At the DFT (r2SCAN) level, V4Mo3Mn2 intermetallic [P-3m1] (under 8 GPa) shows a DOS near E_F (about ±0.2 eV) of 0.461 states/eV per atom.
According to hybrid DFT (HSE06), Sr4CaCu [P4/mmm] (remark: doubtful) has a DOS near E_F (about ±0.2 eV) of 0.949 states/eV per atom.
At the optB88-vdW level, In2PSb [P-4m2] (at 3 GPa) shows a DOS near E_F (about ±0.2 eV) of 0.389 states/eV per atom and an average band velocity magnitude at E_F of 9.746 10⁵ m/s.
At the BLYP level, YAgSn intermetallic [P6_3mc] ((0001)-plane biaxial strain: +2.4%) shows a DOS near E_F (about ±0.2 eV) of 0.171 states/eV per atom.